Calculated properties

compound & symmetry & case & method & remark & ⟨v_F⟩ [×10⁵ m/s] \\
\hline
YGa₂ & P6/mmm & r²SCAN geometry & LAK & the lattice has imaginary phonons at 295 K in one or more functionals & 7.50 \\
BaPt₅ & P6/mmm & r²SCAN geometry & LAK & - & 5.62 \\
TiP-type HfP & P6₃/mmc & r²SCAN geometry & DFT (PBEsol) & - & 5.55 \\
alpha-Al₃Y & - & r²SCAN geometry & HSE06 hybrid DFT & - & 7.85 \\